Compound & Space group & Method & Result \\
\hline
CaVZnF$_{6}$ & #149 & MACE-MPA-0+D3(BJ) (machine-learned potential) & isotropic shear modulus μ (Hill approximation) 31.30 GPa; Young's modulus E in the Hill approximation 83.16 GPa; stiffness matrix element C11 128.0 GPa; stiffness matrix element C12 68.04 GPa; stiffness matrix element C13 67.24 GPa; stiffness matrix element C33 85.55 GPa \\
LiKHgTe & F-43m & mBJ & hole effective mass (harmonic mean over directions) 0.441 mₑ \\